With GGA-PBE, we obtain for K$_2$PtBr$_4$ (P4/mmm) (+1.6% biaxial strain parallel to (001)) a calculated lowest direct bandgap of 1.457 eV. With GGA-PBE, we obtain for a sheet of SnMgO2 an average two-dimensional elastic modulus E$_{2D}$ of 52.35 N/m. Calculations on L12 ScAl$_3$ (Pm$\bar{3}$m) (+0.75% biaxial strain parallel to (001)) with PET-OMat-S (machine-learned potential) yield an average volume per atom of 17.5 A^3/atom. With r²SCAN0, we obtain for GeZr$_2$O$_6$ (C2) a calculated band gap of 7.03 eV.